Calculated properties

r²SCAN+rVV10 predicts that a surface Ta atom (bonded to 5 N, and to F of the adsorbate; 0.5 Å below the adsorbate-free surface's top heavy atom) beside reacted HF (split into F (on Ta) and H (on Ta)) on bare cubic TaN(100), distorted (coverage 0.65 per nm²) (remark: the thin slab distorts; the surface is metastable, as it has a lower form; other products may be lower) has a smallest bonded Ta–N distance of 2.19 Å, a max. Ta-N bond distance of 2.34 Å and a surface–adsorbate Ta–F bond length of 1.90 Å.